BaSrCaWO6 in Cm; r2SCAN+rVV10; net magnetization: 0.0 μ_B/atom
Lu2Sn2O7 in Fd-3m; r2SCANh; net magnetization: 0.0 μ_B/atom
La4Si2I3 in P-3m1, trigonal; r2SCAN+rVV10; net magnetization: 0.0 μ_B/atom
Hg2CdTe2Se in P3m1, trigonal; r2SCANh; net magnetization: 0.0 μ_B/atom